First-principles data

[r2SCAN] Zr2AlSi3 (space group Amm2): elastic constant (C11) = 260 GPa, elastic constant (C12) = 111 GPa, elastic constant (C13) = 59.6 GPa, elastic constant (C22) = 241 GPa, elastic constant (C23) = 66.0 GPa, elastic constant (C33) = 185 GPa
[r2SCAN] Sr5Mg4In4 (space group No. 87): elastic constant (C16) = 7.0 GPa